DFT results

Crystal  Symmetry  System  Theory  Remark  Result  measured
Ga5BiAl2O12  R3  -  PBE  doubtful: the cell and its end members may not have kept one structure  alloy formation enthalpy from the R3 parent compounds Bi3AlO6 and Ga3AlO6 58.84 meV atom⁻¹  -
TeSeO6  P2_1/c, No. 14  -  HSE06@PBE  -  calculated E_gap 2.0 eV  -
WMoSe4  Pmmn  sheet, 2 layers  LDA  -  VBM depth below vacuum 5.4 eV  -
MoWN2  P3m1, No. 156  -  PET-OMAD-S (machine-learned potential)  -  lowest ω_opt(Γ) (< 0 if imaginary) 85.13 cm⁻¹  -
GeBi2Sb2Te7  P3m1, No. 156  neutral Bi-on-Sb antisite defect (BiSb) (site 1 of 2), 36-site supercell, all Δμ = 0 relative to the elemental phases  rev-vdW-DF2  -  energy of formation -0.2 eV  -
HfTeS2  P2_1/m, No. 11  -  PBE+D3(BJ)  -  c lattice constant 9.598 Å; density 7.000 g/cm3; mean NN distance 2.579 Å; lattice angle β of the conventional cell 102.3 deg; mean layer spacing 9.377 Å  -
PtNi3GeSi3  Pm, No. 6  -  PET-OMat-S (machine-learned potential)  -  ΔEf -0.5 eV/atom  -
NbSe4  P4/mcc, No. 124  -  PET-MAD-S 1.6 (machine-learned potential)  -  atomic volume 23 Å³ per atom  -
Ta2AsP (11-20)  P-6m2, No. 187  5.0 Å slab  PET-MAD-S 1.6 (machine-learned potential)  -  surface energy per unit area 2.2 J/m2  -
2H-silicon carbide (10-10)  -  H-terminated 13.4 Å slab  HSE06@PBE  -  calculated minimum direct band gap 3.943 eV  bulk SiC (3C, F-43m): smallest direct gap = 6.0 eV (298 K)
Pt3Mn  -  (111)-oriented slab, thickness of about 9 Å, with substitution of the outermost Mn by Nb  PBEsol  -  net magnetic moment μ 0.6 Bohr magnetons per atom  -
AlGaScN3  P3m1, No. 156  -  MACE-MPA-0 (machine-learned potential)  -  single-crystal elastic constant C44 49.73 GPa; Poisson's ratio (Hill) 0.314  -